{"compound": "bare (111)-oriented rhodium surface", "system": "surface Rh atom (bonded to 9 Rh, and to S of the adsorbate; 0.1 Å above the adsorbate-free surface's top heavy atom; one of 2 alike) beside intact adsorbed EtSH, surface coverage 1.01 nm⁻²", "method": "r2SCAN on r2SCAN+rVV10 geometries", "remark": "at best metastable, as a reacted form is lower", "Q_Bader of Rh (ground state) [e]": -0.01, "Rh Bader charge (core-hole state, incl. hole charge) [e]": -0.11}
{"compound": "4H-SiC(0001):H (one Si–H bond per topmost Si)", "system": "reaction Si-H* + Hf(NMe2)4 → Si-NMe2* + HfH(NMe2)3 (Hf(NMe2)4 = tetrakis(dimethylamido)hafnium), lateral cell area 0.98 nm², under 10 Pa of gas", "method": "transition-state theory on ωB97M-V//r2SCAN+rVV10", "remark": "r2SCAN+rVV10 missed its lab check on sticking probabilities; on the hexagonally stacked one of this polytype's two terraces; with estimated vibrations", "log10 of the surface reaction rate constant relative to the adsorbed state, k in s⁻¹, T = 250 °C": -9.1}
{"compound": "aqueous-phase H2O2 oxidation of the Si(OH)2F-SiH3 cluster model of Si at its Si-Si bond", "system": "3 more waters included explicitly, 1 mol dm⁻³ etchant, oxidation proceeds stepwise", "method": "ωB97M-V/SMD//B3LYP-D4", "remark": "this method missed its lab check", "gas-phase ΔE_el part of the activation Gibbs energy at 25 °C [kJ mol⁻¹]": 3.0, "continuum solvation contribution to ΔG‡ at 25 °C [kJ mol⁻¹]": 20.6, "ZPE contribution to ΔG‡ at 25 °C [kJ mol⁻¹]": 3.7, "thermal enthalpy contribution to ΔG‡ at 25 °C [kJ mol⁻¹]": -3.2, "−TΔS contribution to ΔG‡ at 25 °C [kJ mol⁻¹]": 58.1}
{"compound": "cleavage of hydrogen from surface-bound MoO(OH)Cl2, with MoO2Cl2 and H both staying adsorbed, on tetragonal MoSi2(112) terminated by silicon", "method": "harmonic transition-state theory on optB88-vdW//rev-vdW-DF2", "remark": "the same calculation in rev-vdW-DF2 missed its lab check on barriers", "200 °C forward rate constant, log10(k/s⁻¹)": 0.9, "300 °C forward rate constant, log10(k/s⁻¹)": 3.0, "400 °C forward rate constant, log10(k/s⁻¹)": 4.6, "log10 of the reverse rate coefficient in s⁻¹ per surface site at 300 °C, for unit coverages of the reacting species": -1.0}
{"compound": "(101)-oriented α-cristobalite SiO2 with a single-silanol surface concentration of 4.9 × 10¹⁴ cm⁻²", "system": "O atom (in C2H8NOSi; bonded to H and Si; accepting an H bond from O, donating an H bond to O) of the adsorbed product of the step O-SiH(NMe2)2* + H2O → O-SiH(NMe2)(OH)* + HNMe2 (earlier: SiH(NMe2)3 binds at O-H and loses NMe2 as HNMe2), surface coverage 0.61 nm⁻²", "method": "PBEsol ΔSCF on r2SCAN+rVV10 geometries", "remark": "not checked against measurements; the product may have lower forms", "O 1s CLS relative to O coordinated to 2 H in an isolated H2O molecule [eV]": -1.56}
{"compound": "Gd-doped wurtzite Ga0.75Sc0.25N with Gd on 12.5% of cation sites", "system": "no applied stress, one SQS realization with cell contents Ga30Sc12Gd6N48", "method": "DFT (LDA)", "remark": "not checked against measurements", "open-circuit longitudinal sound velocity along the c axis [km s⁻¹]": 6.34}
{"compound": "Ge", "system": "Y(Ge) defect, spin state with total moment 0 μB for defect charge +1 and 1 μB for defect charge 0", "method": "DFT-HSE06", "remark": "it has rearranged away from the named sites; one charge is never the lowest (negative U)", "ΔQ in the one-dimensional configuration coordinate diagram (+1/0) [amu^½ Å]": 1.17, "maximum atomic displacement between charge states +1 and 0 [Å]": 0.06}
{"compound": "Cl/c-TaN(100) (cubic phase) with 15.6 Cl atoms nm⁻² adsorbed on the originally clean surface", "system": "removal of one surface atom as TaCl5(g), cell area 0.77 nm²", "method": "r2SCAN+rVV10", "remark": "not checked against measurements; a rebuilt layer, which a real surface needn't reach; an upper bound; r2SCAN+rVV10's magnetism here may be an artefact; the slab may be too thin; the starting surface has a lower form", "lowest removal energy found among the sites, with any ligands supplied by the surface [eV]": 7.05}
{"compound": "cubic ZrN", "space_group": "Fm-3m, cubic", "system": "randomly placed Al atoms on Zr sites, Zr-site fraction 12%, overall site fraction 5.8/100, no phonons, direction-averaged", "method": "LDA + Kubo-Greenwood on PBEsol geometries", "remark": "not checked against measurements", "ρ_0 [μΩ-cm]": 26.6, "residual resistivity per unit defect concentration [μΩ cm per % of sites]": 4.6}
{"compound": "Si(100)(2×1) saturated with one OH/H pair per dimer (all OH on one side of the row)", "system": "reaction O-[C3H9Si]* + MoO2Cl2 → O-MoOCl2(O[C3H9Si])* at a full inhibitor layer of (dimethylamino)trimethylsilane (bound by SiMe3(NMe2) + H* → SiC3H9* + C2H7N; 3.4 per nm²), lateral cell area 1.18 nm², under 10 Pa of gas", "method": "transition-state theory on rev-vdW-DF2//r2SCAN+rVV10", "remark": "not checked against measurements; with estimated vibrations", "Arrhenius activation energy referenced to the adsorbed state at 400 °C [eV]": 2.35, "log10 of the surface reaction rate constant relative to the adsorbed state, k in s⁻¹, T = 400 °C": -5.8, "log10 of the backward rate constant (s⁻¹) at 400 °C": 1.5, "log10(r_fwd / s⁻¹) per site at 400 °C, reverse reaction neglected": -17.0}
{"compound": "tetragonal (P42/nmc) ZrO2 with S on 6.25% of the anion sites", "system": "Zr32O60S4 supercell, zero stress", "method": "DFT-PBEsol", "remark": "the same calculation in r2SCAN+rVV10 missed its lab check; the tetragonal cell is distorted, and is tetragonal only on average", "mean static dielectric constant at fixed strain": 34.4, "minimum principal static dielectric constant (clamped, constant strain)": 22.1, "middle eigenvalue of the static dielectric tensor at fixed strain": 37.0, "greatest principal value of the static relative permittivity tensor at zero strain change": 44.1}
{"compound": "amorphous gallium-zinc oxide (1:2 Ga:Zn)", "system": "O atom (bonded to 1 Ga and 3 Zn; 3.42 Å from the defect) at interstitial H (charge +1; as a hydroxyl; nearest metals Zn at 2.3 Å, Zn at 2.4 Å, Ga at 2.5 Å, Zn at 2.5 Å and Zn at 2.6 Å)", "method": "LAK on r2SCAN geometries", "remark": "such values missed their lab check; a learned potential made the glass; the sign means little, as η is near 1", "C_Q (e²qQ/h) of ¹⁷O [MHz]": -2.00}
{"compound": "the gas-phase dissociation Sb(CF3)2⁺ (rearranged) → Sb(CF3) + CF3⁺", "method": "ωB97M-V//ωB97X-D3(BJ)", "remark": "not checked against measurements", "dissociation energy D_0 [eV]": 2.57}
{"compound": "Mn diffusion along the Σ9 (221)[1-10] symmetric tilt grain boundary in fcc Cu", "method": "DFT-r2SCAN", "remark": "this method missed its lab check; may depend on the cell's width", "change in diffusion activation energy from bulk to boundary (direction of lowest activation energy) [eV]": -0.97, "activation energy of the triple product sδD_gb minus that of bulk diffusion (easiest direction) [eV]": -1.07}
{"compound": "single Rh atom on freestanding 1T-PtS2 monolayer with one S vacancy in the top S layer", "method": "HSE06+rVV10 on r2SCAN+rVV10 geometries", "remark": "the same calculation in r2SCAN+rVV10 missed its lab check", "binding strength at the deepest site, measured from the isolated atom (positive if bound) [eV]": 4.56, "E_TS (through-sheet penetration, free atom = 0) [eV]": -1.45, "energy at the global minimum site vs. adatom on the pristine sheet [eV]": -2.06, "energy of the penetration transition state referenced to the adatom on the pristine sheet [eV]": 1.05}
{"compound": "the gas-phase dissociative electron attachment e⁻ + GeH3I → GeH3⁻ + I", "method": "r2SCAN-D4//ωB97X-D3(BJ)", "remark": "not checked against measurements", "thermochemical reaction threshold ΔE(0 K) [eV]": 1.21}
{"compound": "Ni(CH2CHCH2)* on Al/Ni-terminated NiAl(110) precovered with 12.8 Al*/nm²", "system": "A = 0.94 nm²", "method": "optB88-vdW//rev-vdW-DF2", "remark": "the same calculation in rev-vdW-DF2 missed its lab check on clean surfaces; it binds differently on the clean surface", "change in adsorption energy relative to the clean surface (positive = weaker binding) [eV]": -1.37}
{"compound": "P63mc phase of ZnO incorporating 2.6×10²¹ F atoms per cm³ in place of 6.25% of its O atoms", "system": "neutral dopants in a periodic supercell, undoped r2SCAN lattice parameters, without SOC", "method": "HSE06 on r2SCAN geometries", "remark": "this method missed its lab check", "optical bandgap increase with E_F raised rigidly in the undoped host bands to give the same electron count [eV]": 1.999, "optical effective mass of the undoped host in the rigid-band approximation at the same electron concentration [m₀]": 0.550, "unscreened free-carrier plasma energy from rigid filling of the undoped host's conduction bands to the same electron concentration [eV]": 2.57}
{"compound": "bare Mo(110)", "system": "inhibitor layer of 1,3-diisopropylimidazol-2-ylidene (bound by IiPr → C9H15N2* + ½ H2), 1.54 nm² cell", "method": "r2SCAN+rVV10", "remark": "this method missed its lab check on layers' densities and losses; its electronic state is in doubt", "reaction energy per added molecule from 2 to 2.6 per nm² [eV]": 0.93}
{"compound": "a 3-atom Pt cluster on Al(111)", "system": "lowest heaped or upright form", "method": "r2SCAN+rVV10", "shortest Pt-Pt internuclear distance in the cluster [Å]": 2.51, "shortest interatomic distance to Al in the surface [Å]": 2.35, "total Hirshfeld spin moment of the cluster [μ_B]": 0.0, "cluster–support adhesion energy, E_adh (gas-phase cluster fixed in the adsorbed geometry as reference, positive for binding) [eV]": 10.15}
{"compound": "amorphous phase of In-Ga-Zn-O with 2:1:1 cation stoichiometry", "system": "O atom (bonded to 1 In, 1 Ga and 1 Zn; 3.01 Å from the defect) at an O vacancy holding one H (charge -1; as H on metal; the missing O was bonded to 1 Ga and 2 Zn; nearest metals Zn at 1.6 Å, Ga at 1.6 Å, Zn at 2.2 Å, Zn at 2.6 Å and In at 3.3 Å)", "method": "DFT-r2SCAN", "remark": "such values missed their lab check; a learned potential made the glass; the structure isn't a minimum in HSE06; it may ionize in a larger cell; metals trap two of the electrons, and in HSE06 such forms are almost never as stable as charge +1", "C_Q (e²qQ/h) of ¹⁷O [MHz]": 4.12, "η (EFG)": 0.86}
{"compound": "hexagonal VN", "space_group": "P-6m2, hexagonal", "system": "Ru diffusion by exchange with a vacancy, substitutional on the N site, paired with V_N", "method": "RPBE on r2SCAN geometries", "remark": "not checked against measurements; the host rearranges differently round the pair and the lone vacancy", "impurity–vacancy binding energy (positive if attractive) [eV]": 1.41}
{"compound": "the reaction ScI* → Sc* + I* on Al/Sc-terminated Al3Sc(111)", "method": "harmonic transition-state theory on rev-vdW-DF2", "remark": "this method missed its lab check on barriers; no saddle was found on the path", "200 °C forward rate constant, log10(k/s⁻¹)": 3.9, "300 °C forward rate constant, log10(k/s⁻¹)": 5.6, "400 °C forward rate constant, log10(k/s⁻¹)": 6.8, "log10 of the reverse rate coefficient in s⁻¹ per surface site at 300 °C, for unit coverages of the reacting species": 12.8}
{"compound": "rutile TiO2", "space_group": "P42/mnm, tetragonal", "system": "H(i)–H(i), charge 0, spin 1, about C1 symmetry, nucleus: Ti with 6 O at 1.99 to 2.04 Å, 5.46 Å from the atom with the most spin", "method": "PBEsol on HSE06 geometries", "remark": "not checked against measurements", "e²qQ/h of ⁴⁷Ti [MHz]": 6.47}
{"compound": "the reaction CH3NC(CH3)NCH* → CH3NC(CH3)NC* + H* on Ru(10-15)", "method": "r2SCAN+rVV10//rev-vdW-DF2", "remark": "the same calculation in rev-vdW-DF2 missed its lab check", "activation barrier relative to the adsorbed reactant [eV]": 0.37}
{"compound": "gas-phase reaction CH3NH2 → CH2NH + H2", "method": "transition-state theory on ωB97M(2)//PBE0-D3(BJ) with Lindemann falloff", "remark": "the same calculation in ωB97M-V missed its lab check on main-group rates", "log₁₀ of the unimolecular rate constant k_uni (s⁻¹) at 300 °C in 100 Pa of N2": -26.8}
{"compound": "polar orthorhombic ZrO2 (space group Pca2₁)", "system": "epitaxial constraint: polar phase (111), biaxial strain -2%, orientation chosen by lowest energy for this phase", "method": "DFT-r2SCAN", "remark": "not checked against measurements", "calculated bandgap [eV]": 4.45}
{"compound": "a Se vacancy with added H near the interface of amorphous HfO2 on monolayer WSe2", "system": "1.6 Å into the monolayer WSe2 from interface 1", "method": "r2SCAN+rVV10", "remark": "one site in one model; not checked against measurements", "passivation reaction energy (negative if exothermic) exchanging atoms with H2 molecules (Fermi level at mid-gap of monolayer WSe2) [eV]": -0.28}
{"compound": "*MoO(HCl)(NH2)Cl → *MoO(NH2)Cl + *HCl on β-Mo2N(001) (Mo/N-terminated)", "method": "optB88-vdW//rev-vdW-DF2", "remark": "this method puts whole depositions too far uphill", "energy change of the surface reaction, each species adsorbed on its own [eV]": -0.24}
{"compound": "beta-Ga2O3", "space_group": "C2/m", "system": "vacancy on O's site, fourfold O site, neutral, 1e20 defects/cm³", "method": "PBEsol (partly with r2SCAN force constants) + T-matrix and Boltzmann transport", "remark": "the same calculation in r2SCAN missed its lab check; a lower structure may have been missed; this charge state may not be the stable one", "⟨τ_ph-def⁻¹⟩ at 1.5 THz [ns⁻¹]": 8.1, "⟨τ_ph-def⁻¹⟩ at 2 THz [ns⁻¹]": 78, "⟨τ_ph-def⁻¹⟩ at 3 THz [ns⁻¹]": 91, "⟨τ_ph-def⁻¹⟩ at 4 THz [ns⁻¹]": 64, "⟨τ_ph-def⁻¹⟩ at 6 THz [ns⁻¹]": 44}
{"compound": "thermal ALD of CuAl2 on Al-terminated θ-CuAl2(001) from Cu(P(CH3)3)Cp, then Al(CH3)3", "system": "doses: 10 Pa for 2 s then 100 Pa for 10 s, with 5 s purges", "method": "a mean-field microkinetic model on RPBE//rev-vdW-DF2 (worse than guessing on published processes)", "remark": "this model missed its lab check; the precursor already loosens a ligand as it lands; the model has no sink for the precursor's carbon, so any that stays limits growth; saturation is unsure, as dense layers rebuild the surface; growth, off the film's composition, with solid C favoured; the co-reactant alone keeps depositing its own metal", "net Al deposition per ALD cycle at 400 °C [atoms/nm²]": 1.9, "net Cu deposition per ALD cycle at 400 °C [atoms/nm²]": 0.37}
{"compound": "Mn + Sr system (two neutral atoms in free space)", "system": "spin-polarized (unrestricted), lowest state found", "method": "scalar-relativistic r2SCAN", "2M_S at R = 1.2 Å": 1, "2M_S at R = 1.3 Å": 1, "2M_S at R = 1.4 Å": 1, "2M_S at R = 1.5 Å": 1, "2M_S at R = 1.6 Å": 3}